First-principles data

K6O2IBr (space group P4/mmm) by r²SCAN+rVV10 (remark: without LO-TO splitting) => highest-frequency Γ mode without LO–TO splitting 302 cm-1
MnC6H2O4N2·2H2O (space group P-1) by r²SCAN+rVV10 (remark: without LO-TO splitting) => highest-frequency Γ mode without LO–TO splitting 3380 cm-1
AgCrTeF2 (space group P4/mmm, #123) by r2SCAN (remark: without LO-TO splitting) => highest-frequency Γ mode without LO–TO splitting 472 cm-1
Sc2V2O7 (space group P-1) by r²SCAN+U (remark: without LO-TO splitting) => highest-frequency Γ mode without LO–TO splitting 809 cm-1
CaTiWO6 (space group P-31c) by r2SCAN (remark: has imaginary modes; without LO-TO splitting) => highest-frequency Γ mode without LO–TO splitting 804 cm-1
HfPd5Si (space group P4/mmm) by r2SCAN (remark: without LO-TO splitting) => highest-frequency Γ mode without LO–TO splitting 345 cm-1
CsYbS2 (space group P6_3/mmc, #194) by r²SCAN+rVV10 (remark: without LO-TO splitting) => highest-frequency Γ mode without LO–TO splitting 270 cm-1
K3Ca2UO6 (space group C2/m, #12) by r²SCAN+U (remark: without LO-TO splitting) => highest-frequency Γ mode without LO–TO splitting 607 cm-1
Ba4La2Cu6O13 (space group Fmmm, #69) by r2SCAN (remark: without LO-TO splitting) => highest-frequency Γ mode without LO–TO splitting 631 cm-1
Sr4RhO6 (space group R-3c, #167) by r2SCAN (remark: without LO-TO splitting) => highest-frequency Γ mode without LO–TO splitting 556 cm-1
C8H4CuN2O4 (space group Pnma, #62) by r²SCAN+rVV10 (remark: without LO-TO splitting) => highest-frequency Γ mode without LO–TO splitting 3273 cm-1
KScSeS (space group R3m, #160) by r2SCAN (remark: without LO-TO splitting) => highest-frequency Γ mode without LO–TO splitting 313 cm-1